Computed values

La₂Rh₄FeBi₃ in P4̄m2; N12 (remark: not the ground state); net magnetic moment 0.29 μB per atom